Formula	Space group	System	Functional	Remark	Formation energy [eV]
CdGeTeO6	P312	neutral Te interstitial, 27-atom cell, from the pure elements	LAK	doubtful: it includes the strain energy of another functional's geometry	6.13